Rb4HfTe4 [I-42m], S substituting for Te, 1 in 16 by DFT-PBEsol -> ΔE_sub -0.78 eV
Cl2Hg5O4 [Ibam], nitrogen-on-oxygen substitution, 1 in 16 by DFT-r2SCAN -> ΔE_sub 3.41 eV
Al4GaIn3N8 [P3m1], oxygen-on-nitrogen substitution (site 2 of 8), 1 in 32 by DFT-r2SCAN (remark: doubtful) -> ΔE_sub -1.78 eV
AlPt2 [Fm-3m], palladium-on-platinum substitution, 1 in 16 by DFT-r2SCAN -> ΔE_sub 0.25 eV
Ca2SnO4 (calcium orthostannate) [Pbam], silver-on-calcium substitution, 1 in 8 by vdW-DF (remark: doubtful: it includes the strain energy of another functional's geometry) -> ΔE_sub 6.92 eV
Al5As2InSb4 [P3m1], selenium-on-antimony substitution (site 3 of 4), 1 in 12 by DFT-PBEsol (remark: doubtful) -> ΔE_sub -0.35 eV
AgTiZn6 [P4/mmm], scandium-on-titanium substitution, 1 in 4 by r2SCAN+SOC (remark: doubtful: it includes the strain energy of another functional's geometry) -> ΔE_sub -0.38 eV
In3Se4 [R-3m], platinum-on-indium substitution (6-fold site), 1 in 12 by DFT-r2SCAN (remark: doubtful: it includes the strain energy of another functional's geometry) -> ΔE_sub 0.51 eV